DFT results

When a free-standing (110) slab of monoclinic (P21/c) Hf₀.₅Zr₀.₅O₂ with 8 cation layers (Hf and Zr on alternating planes, each surface covered with 1 NH₃ per 38 Å² cell) is calculated with r²SCAN+rVV10 (remark: not checked against measurements), the surface stress component parallel to the 5.27 Å lattice vector (positive = tensile) is -2.41 N/m, the tension-positive surface stress at right angles to the cell's 5.27 Å side is 0.68 N/m and the shear surface stress along the 5.27 Å cell edge (absolute value) is 0.05 N/m.